Simulation summary

With DFT (r2SCAN), we obtain for Fe2P3S (Pm) a NN P–P separation of 2.20 Å, a nearest-neighbour Fe–P distance of 2.22 Å and a nearest-neighbour Fe–S distance of 2.23 Å.

With DFT (r2SCAN), we obtain for Ni2ZrAl (Fm-3m) a DOS at EF of 0.78 per eV per atom.

Calculations on LiV3I8 (R-3m) with r2SCAN+U+rVV10 yield a mean Bader atomic volume of lithium of 3.9 Å3, a mean Bader atomic volume of vanadium of 12.7 Å3 and a mean Bader atomic volume of iodine of 42.9 Å3.

Calculations on RbSrBr2Cl (Cmcm) with hybrid DFT (HSE06) yield a calculated smallest direct gap of 5.84 eV and a calculated fundamental gap including spin–orbit effects of 5.76 eV.

With r2SCAN+rVV10, we obtain for barium thiosilicate (P2_1/m) a bulk modulus K of 35 GPa.

Calculations on PdTiTe4 (P2/m) with r2SCAN+rVV10 yield a bulk modulus K of 37 GPa.

With DFT (r2SCAN), we obtain for Y8P3NS3 (R-3m) a L* value of 50, an a* coordinate in CIELAB color space of 14, a b* coordinate in CIELAB colour space of -11 and a C* value in CIELAB color space of 18.

Calculations on CaBiMgO4 (Imma) with DFT (r2SCAN) yield a mean Bader atomic volume of calcium of 13.9 Å3, a mean Bader atomic volume of bismuth of 15.6 Å3, a mean Bader atomic volume of magnesium of 5.0 Å3 and a mean Bader atomic volume of oxygen of 16.6 Å3.

With DFT (r2SCAN), we obtain for Ba3LaY2Cu6O14 (Fmm2) a DOS at EF of 0.061 per eV per atom.

With DFT (r2SCAN), we obtain for V2Se3 (P-1) a shear modulus of 40.0 GPa, a Young modulus of 99.9 GPa, a Poisson's ratio (μ) of 0.25, a calculated density of 5.56 g cm⁻³, a bulk modulus of 65.3 GPa and a Ranganathan–Ostoja-Starzewski anisotropy index of 0.18.

Calculations on the 193Ir Mössbauer spectrum of Sc3Ni2IrAl3 (P-62m) with DFT (r2SCAN) yield an isomer shift (IS) at the Ir site relative to Ir metal of 1.64 mm/s.

With DFT (r2SCAN), we obtain for MgPdF4 (Cmmm) a bulk modulus K of 103 GPa.